We ran optB88-vdW on tin monosulfide [P2₁/m] ((001) biaxial strain, ε∥ = +2%, ε⊥ = 0) and found that its hole conductivity effective mass (directional harmonic mean) is 0.206 m₀. As measured, unstrained SnS (orthorhombic, Pnma) has a hole mass of 0.95 m_e (density-of-states).
We ran DFT (PBEsol) on K2CaTiSe4 [P1] and found that its hole conductivity effective mass (directional harmonic mean) is 0.609 m₀ and its relative energy vs. P2/m ordering is -17.32 meV/atom.
When Cd1 Hg1 Mg2 Se4 [I-42m] is calculated with DFT (PBEsol), the hole conductivity effective mass (directional harmonic mean) is 0.266 m₀, the GH is 14.65 GPa, the Hill-averaged Young's modulus is 40.01 GPa, the elastic stiffness constant C11 is 62.24 GPa and the elastic stiffness constant C12 is 44.96 GPa.
When Cs2NaYbCl6 [Fm-3m] (-2.4% biaxial strain in the (001) plane) is calculated with rSCAN (remark: doubtful), the hole conductivity effective mass (directional harmonic mean) is 1.691 m₀.
When In2 Mg1 N4 Si1 [I-42m] ((001) biaxial strain, ε∥ = +2.4%, ε⊥ = 0) is calculated with DFT (r2SCAN), the hole conductivity effective mass (directional harmonic mean) is 0.931 m₀, the E_strain is 14.88 meV/atom and the mean in-plane stress σ∥ (positive = tensile) is 7.604 GPa.
When ordered In₀.₂₅Ga₀.₇₅Se [R3m] (in the InGa₃S₄ lattice) is calculated with r2SCAN+D3(BJ), the hole conductivity effective mass (directional harmonic mean) is 0.315 m₀.
When silica [P6₃22] (-1.6% uniaxial deformation along [11-20]) is calculated with hybrid DFT (HSE06) (remark: doubtful: two programs disagree under PBEsol), the hole conductivity effective mass (directional harmonic mean) is 1.608 m₀ and the longitudinal stress in uniaxial tension (+) or compression (−) is -1.212 GPa.
When Ag3 As2 O8 Sc1 [C2/m] is calculated with DFT (r2SCAN) (remark: doubtful), the hole conductivity effective mass (directional harmonic mean) is 3.546 m₀.
When Al2 In1 N4 Sc1 [I-4m2] is calculated with DFT (PBEsol) (remark: doubtful), the hole conductivity effective mass (directional harmonic mean) is 0.575 m₀.
We ran DFT (PBEsol) on ordered Hf₀.₅Ti₀.₅O₂ [P-42₁m] (-0.5% equibiaxial strain in (001)) and found that its hole conductivity effective mass (directional harmonic mean) is 2.205 m₀, its E_strain is 0.764 meV/atom and its mean in-plane stress σ∥ (positive = tensile) is -1.880 GPa.
We ran DFT (PBEsol) on ordered Ge₀.₁₂₅Si₀.₈₇₅ [Cm] (-0.8% equibiaxial strain in (010)) and found that its hole conductivity effective mass (directional harmonic mean) is 0.208 m₀, its E_strain is 1.662 meV/atom and its mean in-plane stress σ∥ (positive = tensile) is -1.624 GPa.
When hexagonal lithium peroxide (-0.75% uniaxial deformation along [1-100]) is calculated with GLLB-SC (remark: doubtful), the hole conductivity effective mass (directional harmonic mean) is 3.155 m₀.
We ran rSCAN on Ti4IrRh3As4 [P-43m] and found that its hole conductivity effective mass (directional harmonic mean) is 0.526 m₀.
When O12 Pb2 W2 Y2 Zn1 [R-3] (+0.5% equibiaxial strain in (0001)) is calculated with DFT (PBEsol), the hole conductivity effective mass (directional harmonic mean) is 0.949 m₀, the E_strain is 0.465 meV/atom and the mean in-plane stress σ∥ (positive = tensile) is 1.438 GPa.
When HgCdTe2 [R3m] (on the lattice of PbCdTe2) is calculated with DFT (r2SCAN), the hole conductivity effective mass (directional harmonic mean) is 0.208 m₀.
We ran TASK on B3P2As [P3m1] and found that its hole conductivity effective mass (directional harmonic mean) is 0.219 m₀.
When Br3 H4 N1 Sn1 [R3] is calculated with PBEsol+D3(BJ) (remark: doubtful: it relaxed to a cell whose proportions differ from the given one's by over 8%), the hole conductivity effective mass (directional harmonic mean) is 0.196 m₀.
When Ag1 Lu1 O2 [P6₃/mmc] (shear strain of +3.38% between the [0001] and [1-100] directions) is calculated with DFT (PBEsol) (remark: doubtful), the hole conductivity effective mass (directional harmonic mean) is 1.257 m₀.
We ran LAK on Na2 Pb1 Se4 Si1 [I-42m] and found that its hole conductivity effective mass (directional harmonic mean) is 0.447 m₀ and its median ħω of optical transitions is 4.885 eV.
When calcium molybdate [I4₁/a] (at 16 gigapascals) is calculated with TASK (remark: doubtful), the hole conductivity effective mass (directional harmonic mean) is 2.216 m₀.
When Al3 As3 In4 P4 [R3m] (at 0.5 gigapascals) is calculated with DFT (PBEsol), the hole conductivity effective mass (directional harmonic mean) is 0.216 m₀.
When C₁₆H₄Br₄N₄ [P-1] is calculated with HSE06+D3 (remark: doubtful), the hole conductivity effective mass (directional harmonic mean) is 1.100 m₀.
We ran BEEF-vdW on S1 Se5 Sn2 Ti1 [P3m1] (in the HfSn₂SSe₅ lattice) and found that its hole conductivity effective mass (directional harmonic mean) is 0.941 m₀.
We ran rev-vdW-DF2 on Mo4SeTe7 [P3m1] (remark: doubtful: two programs disagree under rev-vdW-DF2) and found that its hole conductivity effective mass (directional harmonic mean) is 1.470 m₀.
We ran DFT (PBEsol) on RbTlCu2H4 [F-43m] (remark: doubtful) and found that its hole conductivity effective mass (directional harmonic mean) is 0.385 m₀.
When B2 Ba2 Ca1 O6 [R-3m] is calculated with DFT (PBEsol), the hole conductivity effective mass (directional harmonic mean) is 1.487 m₀, the GH is 19.77 GPa, the Hill-averaged Young's modulus is 55.16 GPa, the elastic stiffness constant C11 is 175.7 GPa and the elastic stiffness constant C12 is 115.2 GPa.
We ran DFT (PBEsol) on Ba1 Cs2 Te2 [Ibam] (in the Cs₂PbTe₂ lattice) and found that its hole conductivity effective mass (directional harmonic mean) is 0.994 m₀.
We ran PBEsol+D3 on C₁₆H₁₄IN₃S₂ [P1] (at 6 gigapascals) (remark: doubtful) and found that its hole conductivity effective mass (directional harmonic mean) is 5.069 m₀.
We ran hybrid DFT (HSE06) on B1 Ga1 N2 [P-4m2] (-1% uniaxial deformation along [110]) (remark: doubtful: the result may have an error that comes from the set-up or the analysis) and found that its hole conductivity effective mass (directional harmonic mean) is 0.582 m₀.
We ran DFT-LDA on ordered Mg₀.₅Cd₀.₅S [P3m1] (-1% equibiaxial strain in (10-10)) and found that its hole conductivity effective mass (directional harmonic mean) is 0.503 m₀, its E_strain is 1.146 meV/atom and its mean in-plane stress σ∥ (positive = tensile) is -0.805 GPa.
When Mg6SeS2Te3 [P31m] (-0.5% biaxial strain in the (0001) plane) is calculated with hybrid DFT (HSE06) (remark: doubtful), the hole conductivity effective mass (directional harmonic mean) is 0.476 m₀.
We ran DFT (PBEsol) on Ba1 Ca3 Ge4 O12 [Pm] (remark: doubtful) and found that its hole conductivity effective mass (directional harmonic mean) is 2.071 m₀.